compound & system & theory & remark & electric quadrupole interaction constant C_Q(⁶⁷Zn) [MHz] & EFG asymmetry parameter η \\
\hline
Ga-Zn-O in the amorphous phase (Ga:Zn at. ratio 1:5) & Zn atom (with a share of the trapped electrons; neighbours O at 1.99, 2.15 and 2.16 Å; nearest metal Zn at 2.76 Å; 1.79 Å from the defect) at an O vacancy (charge 0; the missing O was bonded to 4 Zn; nearest metals Zn at 1.5 Å, Zn at 1.8 Å, Zn at 1.9 Å, Zn at 2.5 Å and Zn at 3.3 Å) & HSE06 on r2SCAN geometries & such values missed their lab check; a learned potential made the glass & 19.5 & 0.77 \\